Computed values

crystal & space group & functional & theoretical widest band gap in the vicinity of the Fermi level [eV] & theoretical HOMO-LUMO gap [eV] \\
\hline
orthorhombic dibarium silicate & Pnma, orthorhombic & PBE0@PBE & 7.395 & 7.395 \\